Relaxed structures from a DFT study of a Ge vacancy near the interface of HfO2/SiO2 on Si0.5Ge0.5(001) strained to Si

They can include metastable forms and reference structures, such as a clean host or a free molecule. Learned potentials proposed many of the starting structures, and made any amorphous part.

A periodic cell (Ge79H8Hf66O260Si164), relaxed in HSE06:
577
Lattice="10.8885 10.8885 0 -10.8885 10.8885 0 1.0953 -0.3708 38.3968" pbc="T T T"
O -8.053 13.614 0.022
O 2.845 13.619 0.015
O -2.582 8.102 0.067
Si -1.44 9.252 0.146
O -2.579 18.999 0.07
Si -1.434 20.147 0.148
Si 1.956 7.043 0.244
Si -6.869 9.428 0.235
Si 4.021 9.428 0.23
Si -6.872 14.729 0.173
Si 4.025 14.735 0.167
Si 1.961 17.933 0.244
Si 1.585 1.717 0.278
Si -3.687 6.951 0.348
Si 1.596 12.611 0.273
Si -1.794 3.6 0.445
Si -3.424 12.678 0.445
Si 7.467 12.68 0.438
Si -3.681 17.846 0.352
Si -1.791 14.488 0.452
Si 0.19 8.092 1.443
Si 0.196 18.984 1.443
Ge -5.301 8.211 1.529
Ge 5.589 8.218 1.528
Si -8.071 10.965 1.506
Si 2.825 10.97 1.501
Si 3.001 5.471 1.579
Si -2.431 10.908 1.575
Si 8.457 10.917 1.575
Si -5.26 13.623 1.555
Si 5.635 13.629 1.55
Si 3.01 16.36 1.577
Ge 0.052 2.785 1.673
Si -2.6 5.39 1.686
Ge 0.062 13.673 1.67
Si -2.591 16.286 1.688
Si -1.147 6.77 2.925
Ge -9.367 9.504 2.892
Ge 1.523 9.508 2.878
Ge -3.894 9.58 2.946
Ge 6.994 9.592 2.946
Si -6.655 12.254 2.911
Si 4.244 12.264 2.906
Si -1.136 17.669 2.932
Ge 1.523 4.185 2.98
Ge -6.588 6.828 3.027
Ge 4.293 6.836 3.018
Ge 1.536 15.073 2.976
Ge -1.163 1.314 3.111
Ge -3.981 4.08 3.076
Ge -1.15 12.194 3.099
Ge -3.98 14.971 3.065
Si 2.89 2.728 4.302
Si -2.525 8.138 4.292
Si -5.327 10.896 4.339
Si 5.567 10.915 4.342
Si 2.908 13.623 4.303
Si -2.518 19.047 4.291
Si -2.554 2.728 4.434
Si 0.134 5.478 4.406
Si -7.984 8.209 4.36
Si 2.899 8.22 4.353
Ge -10.655 10.833 4.449
Ge 0.244 10.827 4.445
Si -2.546 13.612 4.407
Si 0.153 16.37 4.402
Ge -5.277 5.476 4.506
Ge 5.607 5.482 4.485
Ge 1.534 6.841 5.74
Ge -3.925 12.226 5.741
Ge 1.585 1.399 5.807
Si -1.194 4.095 5.802
Ge 4.162 4.088 5.781
Ge -3.842 6.857 5.843
Ge 7.043 6.868 5.812
Si -6.636 9.54 5.772
Ge -1.23 9.48 5.765
Ge 9.651 9.501 5.788
Si 4.248 9.561 5.759
Ge 6.955 12.235 5.777
Ge 1.609 12.282 5.793
Si -1.182 14.977 5.771
Ge 4.167 14.974 5.81
Ge 1.556 17.717 5.76
Si -2.552 10.881 7.142
Ge -5.29 13.617 7.148
Si 0.142 2.728 7.192
Si -2.509 5.441 7.232
Si 2.857 5.495 7.166
Si -5.299 8.191 7.198
Ge 0.164 8.161 7.212
Si 5.591 8.211 7.16
Si -7.96 10.892 7.186
Si 2.939 10.902 7.204
Si 8.333 10.9 7.191
Si 0.165 13.614 7.156
Ge 5.589 13.618 7.203
Si -2.512 16.326 7.174
Si 2.877 16.381 7.215
Ge 0.172 19.051 7.201
Si 4.222 6.841 8.508
Si -1.183 12.217 8.494
Ge -3.916 4.098 8.627
Ge 1.53 4.115 8.567
Si -6.642 6.817 8.598
Ge -3.881 9.537 8.579
Ge 6.984 9.529 8.59
Ge -9.342 9.554 8.606
Ge 1.544 9.559 8.607
Si 9.675 12.249 8.579
Ge -6.642 12.273 8.6
Ge -3.909 14.987 8.564
Ge 1.526 14.98 8.578
Ge -1.214 17.693 8.619
Ge -1.2 6.82 8.671
Ge 4.238 12.269 8.662
Si 5.535 5.48 9.877
Si -2.53 13.534 9.868
Si 2.933 2.805 9.966
Si -7.97 8.18 9.998
Si 2.925 8.166 9.964
Si 8.338 8.179 10.019
Ge -5.239 10.922 10.008
Si 0.093 10.885 9.96
Si 10.989 10.871 9.971
Si 8.321 13.569 10
Si 2.904 13.694 10.031
Ge 0.161 16.336 10.04
Si 5.568 16.344 10.008
Ge 0.196 5.449 10.077
Si -2.551 8.218 10.054
Ge 5.655 10.904 10.062
Ge 1.551 1.374 11.226
Ge 6.91 6.763 11.307
Ge 1.497 12.259 11.28
Ge -1.303 14.909 11.327
Ge -1.283 4.085 11.403
Si 4.304 4.15 11.363
Ge -3.939 6.815 11.391
Ge -6.597 9.539 11.411
Ge 4.264 9.496 11.415
Si 9.651 9.533 11.43
Ge -3.84 12.295 11.43
Ge 1.548 17.737 11.438
Ge 1.613 6.855 11.462
Si -1.223 9.583 11.458
Ge 7.019 12.252 11.544
Si 4.267 15.014 11.468
Ge 0.152 2.654 12.673
Si 2.885 10.953 12.662
Si -7.906 11.055 12.651
Ge 0.101 13.563 12.731
Si -4.996 13.932 12.719
Si -2.922 16.022 12.656
Si -2.615 5.472 12.821
Si 3.034 5.492 12.834
Si 0.143 8.201 12.794
Si 2.95 16.423 12.846
Si 0.047 19.011 12.793
Ge 5.646 8.113 12.869
Ge -5.226 8.192 12.909
Si -2.575 10.901 12.928
Si 5.59 13.632 12.896
Si 8.332 10.79 12.959
Ge 1.547 4.086 13.987
Ge -9.313 9.615 13.977
Ge 1.509 15 14.036
Si -1.476 17.521 14.028
Si -1.222 6.835 14.148
Ge 1.563 9.606 14.072
Si -6.473 12.404 14.084
Si 4.208 12.187 14.16
Ge 9.747 12.2 14.231
Ge -1.332 12.382 14.316
Ge 6.933 15.023 14.32
Ge 4.418 6.704 14.434
Ge 4.185 17.823 14.39
Ge 6.994 9.404 14.472
Ge -3.871 9.552 14.467
Si 2.705 2.555 15.318
Si -0.004 5.237 15.316
Si -0.094 16.164 15.299
Si 2.602 13.409 15.37
Si 0.575 0.244 15.455
Si -2.196 2.993 15.478
Si 3.283 8.706 15.522
Si -7.656 8.879 15.499
Si 5.041 10.398 15.485
Si -5.837 10.549 15.455
Si 0.444 11.15 15.537
O -3.69 15.234 15.493
Si -2.416 14.17 15.647
Si -5.062 5.805 15.659
Si 8.038 7.551 15.742
O 1.698 1.371 15.821
Si 6.364 5.77 15.761
Si -2.64 7.851 15.768
O -1.08 4.122 15.914
O 1.495 12.337 15.906
O -1.107 15.073 16.031
O -3.845 6.804 16.077
H 0.609 16.983 16.314
H 0.741 5.883 16.417
O 3.118 3.339 16.682
O 3.098 14.173 16.716
O 8.186 13.108 16.822
O 0.321 10.306 16.94
H 5.301 10.856 16.881
H -5.589 10.99 16.859
O -2.799 13.205 16.892
O 0.293 21.262 16.877
O 2.498 8.68 16.994
O -8.43 8.771 16.973
O 5.132 16.325 17.081
O 5.539 5.602 17.16
O -1.942 8.074 17.247
O -2.128 18.694 17.231
Si 1.238 20.335 17.828
Si 1.306 9.384 17.864
Si 2.649 3.441 18.226
O 6.528 14.472 18.224
O -0.819 5.925 18.326
Si 7.903 13.627 18.326
Si 2.636 14.241 18.265
O 1.122 4.028 18.351
Si -3.006 13.626 18.437
O 1.122 14.852 18.391
O -0.761 16.778 18.379
O 0.239 19.207 18.425
Si 5.411 4.752 18.52
Si -1.071 7.513 18.508
O 0.36 8.258 18.531
O -4.387 14.46 18.491
Si 5.346 15.542 18.465
Si -1.131 18.346 18.482
O -1.607 3.48 18.788
O 3.869 4.343 18.843
O 2.708 12.762 18.882
O -8.16 12.866 18.894
O -1.605 14.344 18.876
Si -0.335 4.505 18.953
O 2.001 10.247 19.041
O -8.971 10.325 19.007
O 3.867 15.064 18.952
Si -0.314 15.354 19.009
O -3.355 12.334 19.301
O 7.492 12.419 19.293
O -4.933 5.573 19.647
O 5.941 5.678 19.73
Si -8.795 11.716 19.828
O -1.839 7.766 19.945
Si 2.105 11.642 19.858
O -1.865 18.623 19.936
O 0.607 1.362 20.225
O 0.605 12.16 20.229
O -4.175 10.052 20.318
O 6.72 10.088 20.298
O -0.12 4.717 20.529
Si -3.302 11.402 20.601
Si 7.581 11.451 20.571
O -0.085 15.58 20.58
O 9.18 11.176 20.741
O -1.709 11.122 20.804
Si -4.471 5.185 21.151
O -7.923 11.51 21.166
O 2.973 11.486 21.203
Si -4.467 16.095 21.202
Si -0.458 1.062 21.375
O -3.026 4.532 21.409
Si -0.452 11.917 21.398
O -3.024 15.431 21.429
Si -1.652 7.995 21.544
Si -1.654 18.872 21.533
Hf -4.855 8.788 21.646
Hf 6.05 8.809 21.626
O -4.471 6.659 21.847
O -5.566 15.045 21.8
O 5.317 15.048 21.788
O 6.42 6.669 21.918
O -0.482 8.939 21.94
O -0.482 19.828 21.901
O 3.303 5.77 22.008
O -3.769 12.082 21.978
O 7.128 12.098 21.97
O 3.289 16.653 22.008
Hf -1.129 4.48 22.143
O -0.826 2.428 22.24
O -6.706 8.234 22.202
O 4.209 8.238 22.224
O -0.819 13.298 22.242
Hf -1.131 15.356 22.171
O -1.537 6.577 22.383
O -2.991 8.561 22.375
O 7.904 8.573 22.363
O -1.535 17.467 22.395
O 2.885 3.164 22.506
Si 3.926 4.378 22.544
O 1.611 7.714 22.48
O 2.885 14.047 22.519
Si 3.924 15.264 22.54
O 1.594 18.594 22.48
O 0.186 0.285 22.645
Si 3.07 7.2 22.708
O 0.21 11.169 22.675
Si 3.054 18.084 22.704
O -5.448 10.267 22.911
O 5.473 10.259 22.909
Hf -7.718 11.934 23.086
Hf 3.17 11.934 23.119
Hf 0.73 20.129 23.439
O 0.429 4.819 23.476
Hf 0.745 9.238 23.459
O 0.426 15.704 23.494
O -8.264 9.973 23.596
O 2.64 9.964 23.617
Hf -3.265 6.646 23.66
Hf -3.26 17.541 23.688
Hf -4.275 11.74 23.863
Hf 6.623 11.747 23.857
O -5.966 12.828 23.902
O 4.931 12.831 23.904
O 1.621 1.824 24.043
O 1.62 12.717 24.065
O 3.877 4.606 24.195
O -4.378 5.023 24.16
O 3.878 15.5 24.192
O -4.374 15.908 24.17
Hf -0.416 1.55 24.273
O -1.993 4.878 24.273
Hf -0.415 12.436 24.291
O -2.446 12.884 24.343
O 8.444 12.881 24.338
O -1.993 15.773 24.292
O 3.396 7.218 24.38
O -4.97 7.624 24.368
O 5.929 7.622 24.418
O 3.388 18.114 24.376
Hf 1.876 3.835 24.506
Hf -6.416 9.21 24.46
Hf 4.493 9.199 24.46
Hf 1.881 14.726 24.518
O 0.618 7.832 24.989
O 0.62 18.727 24.984
Hf -0.423 6.039 25.064
O -2.115 7.451 25.115
O -0.214 10.613 25.067
O 10.673 10.616 25.053
Hf -0.42 16.933 25.075
O -2.103 18.353 25.133
O -4.633 10.161 25.227
O 6.259 10.171 25.228
Hf 5.083 5.925 25.332
Hf 7.539 14.508 25.346
Hf 5.082 16.822 25.321
O -7.14 11.218 25.398
O 3.748 11.234 25.398
Hf -3.351 14.504 25.355
O 0.152 3.071 25.583
O 0.151 13.961 25.597
O 1.415 5.489 25.789
O 1.417 16.381 25.798
O -4.282 12.572 25.86
O 6.613 12.579 25.861
Hf -6.32 13.083 26.032
Hf 4.578 13.088 26.04
O 2.746 3.009 26.221
O 2.752 13.901 26.23
Hf 2.196 7.324 26.343
O -5.269 14.899 26.271
O 5.625 14.91 26.264
Hf 2.196 18.216 26.342
O -7.142 8.783 26.361
O 3.745 8.785 26.357
O -4.152 6.281 26.657
O 6.745 6.267 26.667
O 3.793 6.036 26.845
O 3.796 16.927 26.84
O -1.063 6.003 26.938
O -2.246 9.773 26.853
O 8.647 9.777 26.859
O -1.06 16.89 26.949
Hf -2.549 7.588 27.114
Hf 8.34 7.589 27.127
Hf -0.325 10.43 27.121
Hf 10.566 10.438 27.112
Hf -4.028 10.649 27.088
Hf 6.863 10.651 27.09
O 1.493 0.78 27.181
O -2.863 3.764 27.24
O 1.318 9.125 27.203
Hf -7.834 10.478 27.244
Hf 3.056 10.479 27.24
O 1.491 11.666 27.186
O 1.315 20.015 27.203
O -2.866 14.645 27.25
O -0.922 1.465 27.37
O -0.925 12.347 27.374
Hf 0.972 2.718 27.488
Hf 0.972 13.603 27.495
O -6.165 11.798 27.677
O 4.731 11.793 27.677
O -4.348 8.828 27.893
O 6.544 8.827 27.893
Hf -4.342 4.925 28.224
Hf -4.339 15.811 28.237
O 1.978 6.906 28.398
O -0.876 7.941 28.35
O 1.982 17.799 28.399
O -0.882 18.825 28.363
O -0.465 3.92 28.53
O -3.594 12.032 28.515
O 7.298 12.036 28.514
O -0.467 14.802 28.538
O 2.278 3.789 28.647
Hf -1.979 13.386 28.714
Hf 8.91 13.394 28.708
O 2.275 14.68 28.651
Hf 3.416 5.472 28.825
O -5.946 14.579 28.809
O 4.944 14.574 28.793
Hf 3.414 16.362 28.821
O -2.827 6.181 28.873
O -2.827 17.064 28.887
Hf -0.896 5.863 29.076
Hf -0.896 16.745 29.086
O -5.634 6.4 29.175
O 5.254 6.403 29.179
O -8.085 9.725 29.206
O 2.807 9.724 29.203
O -0.23 10.332 29.2
O 10.659 10.334 29.192
Hf 0.869 8.514 29.307
Hf 0.865 19.403 29.307
Hf -5.259 12.777 29.533
Hf 5.631 12.778 29.53
O 0.956 1.871 29.683
Hf -5.085 8.337 29.72
Hf 5.803 8.339 29.72
O 0.957 12.758 29.687
O -3.556 14.353 29.743
O 7.332 14.36 29.736
O -5.449 10.488 29.976
O 5.441 10.489 29.977
O -7.123 12.401 30.228
O 3.766 12.402 30.225
O 0.211 6.94 30.441
O 0.217 17.824 30.444
Hf 2.389 2.974 30.529
Hf 2.391 13.862 30.531
O -1.585 12.761 30.602
O 9.303 12.764 30.595
O 2.926 5.11 30.705
O -3.475 8.217 30.703
O 7.413 8.216 30.703
O 2.934 15.997 30.704
Hf -7.242 10.372 30.851
Hf 3.647 10.373 30.85
Hf 0.039 11.375 30.913
Hf 10.925 11.376 30.908
O -1.313 4.651 31.081
O -1.314 15.539 31.086
O -6.44 8.486 31.223
O 4.447 8.487 31.224
O 0.935 9.359 31.215
O 0.927 20.248 31.213
O -5.002 13.386 31.577
O 5.886 13.391 31.572
Hf -2.926 14.128 31.732
Hf 7.962 14.131 31.726
O 1.978 0.847 31.925
O 1.982 11.737 31.926
O 1.097 3.687 31.987
O 1.098 14.579 31.988
Si -0.272 4.494 32.294
Si -3.14 8.406 32.269
Si 7.748 8.407 32.269
Si -0.271 15.383 32.298
O 3.541 3.389 32.388
O -3.781 4.924 32.414
O 3.54 14.276 32.39
O -3.781 15.809 32.42
O -1.683 7.842 32.526
Hf 0.305 7.865 32.472
O -1.683 18.731 32.526
Hf 0.305 18.753 32.473
O 2.431 7.216 32.587
O 7.5 9.95 32.647
O -0.975 10.984 32.606
O 9.911 10.987 32.6
O 2.432 18.105 32.587
O -3.387 9.95 32.65
Hf 2.549 5.189 32.784
Si -6.029 13.489 32.843
Si 4.861 13.491 32.84
Hf 2.55 16.079 32.783
O 0.386 5.81 32.941
O 0.386 16.699 32.945
O -7.641 9.842 33.023
O 3.25 9.843 33.024
O -3.042 12.591 32.961
O 7.844 12.593 32.954
O -4.348 7.59 33.083
O 6.542 7.589 33.083
Si 8.443 11.136 33.249
O -6.609 12.009 33.206
O 4.285 12.01 33.205
O 4.766 5.955 33.272
Hf -6.796 7.955 33.287
Hf 4.091 7.955 33.287
Si -2.443 11.134 33.255
Si -8.115 11.362 33.315
Si 2.778 11.364 33.315
O 4.765 16.843 33.269
O -1.078 3.576 33.397
Si -4.477 5.941 33.42
Si 6.413 5.941 33.423
O -1.077 14.464 33.401
O -5.438 14.2 34.184
O 5.454 14.203 34.18
O 0.322 8.711 34.266
O 0.322 19.602 34.267
O 1.945 0.776 34.628
O 1.949 11.668 34.627
O 2.473 5.208 34.743
O 2.475 16.098 34.742
O -3.673 5.842 34.834
O -3.672 16.733 34.838
O -2.595 10.953 34.876
O 8.292 10.955 34.871
Si -0.873 3.423 35.058
O 3.452 7.619 35.143
Si -0.872 14.312 35.062
O 3.455 18.507 35.143
O 0.647 2.868 35.414
O 0.649 13.759 35.416
O -1.223 4.902 35.587
O -1.599 7.451 35.581
O -2.069 13.387 35.586
O 8.818 13.387 35.583
O -1.223 15.792 35.591
O -1.596 18.342 35.583
O 3.507 2.519 35.663
Si -0.107 8.13 35.699
O 3.51 13.414 35.659
Si -5.758 13.671 35.709
Si 5.133 13.676 35.705
Si -0.104 19.021 35.7
Si 1.98 1.935 35.769
Si -2.371 6.046 35.793
Si 2.476 6.458 35.762
O -4.667 12.451 35.83
O 6.22 12.453 35.827
Si 1.983 12.827 35.767
Si -2.369 16.937 35.797
Si 2.478 17.346 35.763
Si -3.056 12.127 35.882
Si 7.831 12.127 35.878
O 0.971 6.982 36.052
O 0.974 17.873 36.053
O -0.059 9.198 36.952
O -5.434 14.658 36.968
O 5.461 14.664 36.962
O -0.054 20.09 36.953
O 1.895 1.222 37.219
O 2.89 5.886 37.226
O 1.902 12.112 37.216
O 2.891 16.774 37.227
O -2.984 5.952 37.291
O -2.98 16.845 37.295
H -5.176 9.611 37.389
H 5.708 9.604 37.377
O -2.744 11.671 37.387
O 8.142 11.67 37.383
H -0.235 3.656 37.509
H -0.238 14.537 37.511
O -6.895 7.942 38.219
O 3.991 7.941 38.226
